Simulation summary

| Compound | Symmetry | Case | Theory | Remark | Result |
|---|---|---|---|---|---|
| α-gallium nitride | - | defect pair of a Be-for-Ga substitution and a Cd-for-Ga substitution (Be_Ga–Cd_Ga) | HSE06 hybrid DFT | the host may rearrange around Be_Ga–Cd_Ga(+1) | (−/+) level relative to the valence band maximum 0.48 eV; (−/+) level's depth below the conduction band minimum 2.72 eV |
| Se2O5 | P21/c | (10-1) surface, ending in half a plane of O over O, O, SeO, half a plane of O and Se, from the bulk band edges | HSE06 hybrid DFT | - | electron affinity χ 4.82 eV |